Simulation summary

Pr3MoO7 (P212121) by r²SCAN+U -> Mo-site V_zz -3.22 ×10²¹ V/m², asymmetry parameter η of the Mo EFG tensor 0.36, magnitude of the Mo quadrupole coupling constant 1.71 MHz, highest Mo NQR frequency 0.502 MHz